Calculated properties

Q: What does r2SCAN give for an O atom (bonded to 1 In and 2 Ga; 2.63 Å from the defect) at an O vacancy (charge 0; the missing O was bonded to 1 In, 2 Ga and 1 Zn; nearest metals Ga at 1.6 Å, In at 2.1 Å, Ga at 2.2 Å, Zn at 2.5 Å and Ga at 2.9 Å) in a-InGaZnO4 at a low density of 4.75 g/cm³ (remark: not checked against measurements; a learned potential made the glass; with the core hole its sign may differ)?
A: The initial-state contribution to the O 1s binding energy shift from the average over O atoms in the defect-free film is 0.23 eV and the defect-induced initial-state shift in the O 1s binding energy of the same atom is 0.35 eV.